Computed values

orthorhombic PbBr$_2$ in Pnma
functional: rev-vdW-DF2
harmonic average of the effective mass of holes over crystal directions: 1.079 m_0

CoPtPdNi in P4mm
functional: EAM (force field)
volume: 13 Å³ per atom